First-principles data

Q: What does EV93 give for Ga_S (site 2 of 3) in V₅S₈ (pentavanadium octasulfide) (C2/m, #12) (12.5% Ga)?
A: The density of states within about 0.4 eV of the Fermi level is 0.555 states/eV per atom, the spin polarisation near the Fermi level is 14.50 %, the net spin moment of the cell is 1.452 μB and the largest spin moment on one atom is 1.672 μB.

Task: estimate the PBEsol result for a neutral He interstitial in ZrIn6 (Fm-3m) (28-atom cell).
Answer: density of states within about 0.4 eV of the Fermi level 0.517 states/eV per atom

Q: What does r2SCAN+rVV10 give for Hf2Ti5N7 (R-3m)?
A: The density of states within about 0.4 eV of the Fermi level is 0.383 states/eV per atom.

Task: estimate the r2SCAN result for Al_Fe (next to 8 Fe) in NiPtCo₂Fe₆ (P4mm, #99) (3.33% Al).
Answer: density of states within about 0.4 eV of the Fermi level 0.552 states/eV per atom, spin polarisation near the Fermi level -52.57 %, net spin moment of the cell 106.4 μB and largest spin moment on one atom 3.146 μB

Q: What does PBEsol give for neutral Cu_Pd (next to 2 Cu, 3 In and 7 Pd) in InCuPd₄ (C2/m, #12) (36-atom cell)?
A: The density of states within about 0.4 eV of the Fermi level is 0.524 states/eV per atom.

Task: estimate the r2SCAN+SOC result for Au_Pd in Pd₂HfMg (P6₃/mmc, #194) (1 in 16).
Answer: density of states within about 0.4 eV of the Fermi level 0.564 states/eV per atom

Task: estimate the vdW-DF2 result for SnAuSb (R3, #146).
Answer: density of states within about 0.4 eV of the Fermi level 0.459 states/eV per atom

Q: What does HSE06 give for Pd₆NbSc (P4/mmm, #123)?
A: The density of states within about 0.4 eV of the Fermi level is 0.292 states/eV per atom.

Task: estimate the r2SCAN result for SnCoRhTi (F-43m, #216) (remark: not the ground state).
Answer: density of states within about 0.4 eV of the Fermi level 0.242 states/eV per atom, spin polarisation near the Fermi level 73.94 % and largest spin moment on one atom 1.650 μB

Q: What does PBEsol+D3(BJ) give for Sr3Zn3Si2Ge (R32)?
A: The density of states within about 0.4 eV of the Fermi level is 0.373 states/eV per atom.

Q: What does r2SCAN give for Co₂MnGe (Fm-3m, #225)?
A: The density of states within about 0.4 eV of the Fermi level is 0.374 states/eV per atom, the spin polarisation near the Fermi level is 58.29 % and the largest spin moment on one atom is 3.246 μB.
In experiments on it, the ordered moment is 3.6 μB (L21, for Mn).

Task: estimate the SCAN+rVV10 result for Au_Ni (11-fold site) in HfNi₆Ge₄ (P-6m2, #187) (1 in 18).
Answer: density of states within about 0.4 eV of the Fermi level 0.474 states/eV per atom